r2SCAN+rVV10 predicts that a vacuum-separated ZrO2 (100) slab containing 6 cation planes and constructed from the non-centrosymmetric orthorhombic structure (space group Pca2_1) (polar axis c, with 2 H2O taken up on each face per 26 Å² cell) (remark: not checked against measurements; the bare film is only metastable; sensitive to the arrangement of H) has an IE shift vs. bare film (from bulk E_v, avg. of both faces) of -1.49 eV.